Pd6Ge2Si in P-62c, no. 190 by LDA (remark: doubtful: it includes the strain energy of another functional's geometry) → energy relative to the P-62m ordering with 50% unlike pairs 30.62 meV atom⁻¹
Cr2MoN3 in P-62c by PBE → energy relative to the P-62m ordering with 50% unlike pairs -9.758 meV atom⁻¹